Calculated properties

With HSE06, we obtain for BaSF(100) (C2/m, No. 12) (11.7 Å thick) an electron affinity χ of 0.95 eV.

With PBEsol, we obtain for the Ca_La defect (7-fold site) in lanthanum bismuth oxide La₃BiO₇ (Cmcm, No. 63) (substitution level 1/12) a substitution energy of 3.44 eV.

With r²SCAN, we obtain for a sheet of NaCN4H3O (Pmma) (1 layer) (remark: doubtful) a harmonic average of the effective mass of holes over crystal directions of 2.002 m_e.

Calculations on the neutral Oᵢ defect in NbBaP₂O₈ (C2/m, No. 12) (36 atoms per supercell, pure elements as reference) with HSE06 (remark: doubtful: it includes the strain energy of another functional's geometry) yield an E_f of -2.86 eV.